DFT results

1. MnAu2 [Immm, orthorhombic]: hybrid DFT (HSE06) mean density of states in a window of roughly ±0.2 eV centred on EF 0.304 states/eV per atom, spin polarisation near the Fermi level -23.15 %, largest on-site spin moment 4.440 Bohr magnetons [experiment: MnAu2 (tetragonal, I4/mmm): ordered moment = 3.04 μB (for Mn, 290 K)]
2. VAg [Pmma]: DFT (r2SCAN) mean density of states in a window of roughly ±0.2 eV centred on EF 0.971 states/eV per atom, Fermi-surface average of vF 2.985 10⁵ m/s, Drude plasma energy ħω_p averaged over directions 4.044 eV, ρ × λ (directional average) 10.62 10⁻¹⁶ Ω m²
3. ZrAuCu2 [Pmm2, orthorhombic]: WC mean density of states in a window of roughly ±0.2 eV centred on EF 0.543 states/eV per atom, Fermi-surface average of vF 4.727 10⁵ m/s
4. Ti2TaW5 [C2/m, monoclinic], +1.5% (001) biaxial strain: AM05 mean density of states in a window of roughly ±0.2 eV centred on EF 0.915 states/eV per atom
5. rhombohedral elemental antimony, +1.5% (10-10) biaxial strain: DFT (r2SCAN) mean density of states in a window of roughly ±0.2 eV centred on EF 0.057 states/eV per atom, strain energy 2.392 meV atom⁻¹, average in-plane normal stress (+ tensile, − compressive) 0.831 GPa
6. TiTa2W3 [P-3m1, trigonal]: r2SCAN+SOC mean density of states in a window of roughly ±0.2 eV centred on EF 1.035 states/eV per atom
7. Mo2Ru3Ni [P3m1], +1.5% shear strain between [11-20] and [1-100]: DFT (LDA) mean density of states in a window of roughly ±0.2 eV centred on EF 1.062 states/eV per atom
8. CaPtGe [P63/mmc]: DFT (r2SCAN) mean density of states in a window of roughly ±0.2 eV centred on EF 0.527 states/eV per atom, Drude plasma energy ħω_p averaged over directions 5.675 eV, ħω_p,ab 6.157 eV, unscreened plasma frequency along c 4.561 eV, ρ × λ (directional average) 11.62 10⁻¹⁶ Ω m², basal-plane ρλ 10.56 10⁻¹⁶ Ω m²
9. Rh5Ru [P4/mmm]: DFT (r2SCAN) mean density of states in a window of roughly ±0.2 eV centred on EF 1.141 states/eV per atom, Drude plasma energy ħω_p averaged over directions 8.308 eV, ħω_p,ab 8.845 eV, unscreened plasma frequency along c 7.114 eV, ρ × λ (directional average) 4.226 10⁻¹⁶ Ω m², basal-plane ρλ 3.713 10⁻¹⁶ Ω m²
10. FeCu4S4 [I-42m], +3% uniaxial strain along [001]: HISS mean density of states in a window of roughly ±0.2 eV centred on EF 0.266 states/eV per atom, spin polarisation near the Fermi level 89.39 %, largest on-site spin moment 3.703 Bohr magnetons, strain energy 2.828 meV atom⁻¹, axial stress under uniaxial loading (tensile positive) 1.764 GPa
11. TiV2MoN4 [P3m1, trigonal]: vdW-DF-cx mean density of states in a window of roughly ±0.2 eV centred on EF 0.502 states/eV per atom
12. KAgSbCl6 [C2], on the lattice of KAgBiCl6: WC (remark: doubtful: the average over energy may be far from the value at the Fermi level itself, and can even change the other way) mean density of states in a window of roughly ±0.2 eV centred on EF 0.616 states/eV per atom
13. PtPd3 [R-3m, rhombohedral]: SOGGA mean density of states in a window of roughly ±0.2 eV centred on EF 2.004 states/eV per atom, Fermi-surface average of vF 3.098 10⁵ m/s
14. Mg2AgZn2Hg [C2/m, monoclinic]: DFT-PBEsol mean density of states in a window of roughly ±0.2 eV centred on EF 0.266 states/eV per atom
15. PrIrPt [Imma, orthorhombic], -3% [100] uniaxial strain: MVS mean density of states in a window of roughly ±0.2 eV centred on EF 0.908 states/eV per atom, spin polarisation near the Fermi level 38.19 %, largest on-site spin moment 2.014 Bohr magnetons
16. MnFe2 [Cmcm, orthorhombic], -2.4% (100) biaxial strain: DFT (LDA) mean density of states in a window of roughly ±0.2 eV centred on EF 1.101 states/eV per atom
17. Hf3Zn2In [P4/mmm, tetragonal]: DFT (r2SCAN) mean density of states in a window of roughly ±0.2 eV centred on EF 0.769 states/eV per atom, Drude plasma energy ħω_p averaged over directions 4.159 eV, ħω_p,ab 4.530 eV, unscreened plasma frequency along c 3.294 eV, ρ × λ (directional average) 12.86 10⁻¹⁶ Ω m², basal-plane ρλ 10.66 10⁻¹⁶ Ω m²
18. ZrTiAs [I4/mmm]: rMS-RPBEl mean density of states in a window of roughly ±0.2 eV centred on EF 0.517 states/eV per atom
19. LaAgZnGa2 [I-4m2, tetragonal]: DFT-PBEsol mean density of states in a window of roughly ±0.2 eV centred on EF 0.380 states/eV per atom, Voigt–Reuss–Hill shear modulus 45.60 GPa, Young's modulus E in the Hill approximation 116.2 GPa, single-crystal elastic constant C11 149.8 GPa, single-crystal elastic constant C12 37.12 GPa, single-crystal elastic constant C13 67.27 GPa
20. CoAuBi3 [P2_1/m, monoclinic]: DFT-PBEsol mean density of states in a window of roughly ±0.2 eV centred on EF 0.578 states/eV per atom
21. Ta3Co [P4/mmm]: DFT (r2SCAN) mean density of states in a window of roughly ±0.2 eV centred on EF 0.849 states/eV per atom, Fermi-surface average of vF 4.049 10⁵ m/s
22. δ-AuSn [P63/mmc], -0.5% uniaxial strain along [0001]: HSE12 mean density of states in a window of roughly ±0.2 eV centred on EF 0.299 states/eV per atom, Fermi-surface average of vF 12.11 10⁵ m/s, strain energy 0.246 meV atom⁻¹, axial stress under uniaxial loading (tensile positive) -0.671 GPa
23. BaSrPtSi [R3m, rhombohedral]: SCAN mean density of states in a window of roughly ±0.2 eV centred on EF 0.771 states/eV per atom, Fermi-surface average of vF 3.223 10⁵ m/s
24. Fe5Al4Si [P4/mmm, tetragonal], -1.5% (110) biaxial strain: optB86b-vdW mean density of states in a window of roughly ±0.2 eV centred on EF 1.014 states/eV per atom, spin polarisation near the Fermi level -47.85 %, largest on-site spin moment 0.706 Bohr magnetons